4H-SiC, Rh(C) center, 4H polytype, quasi-cubic (k) C site, charge +1 by HSE06 (partly with r2SCAN force constants) + T-matrix (remark: not checked against measurements; the defect's scattering is probably a little low; a charged defect's resonance can depend on the cell's size; from a small supercell, whose images affect the defect strongly) → lowest resonant phonon-scattering frequency (sharp or broad, from the scattering phase shifts) 3.1 THz
α-Al2O3 (space group R-3c), Cr(Al) center, charge -1, 4 unpaired electrons by PBEsol (partly with r2SCAN force constants) + T-matrix (remark: not checked against measurements; the defect's scattering is probably a little low; a charged defect's resonance can depend on the cell's size; leaves out scattering by the defect's spin or reorientation; sensitive to a small gap between the defect's levels) → lowest resonant phonon-scattering frequency (sharp or broad, from the scattering phase shifts) 5.1 THz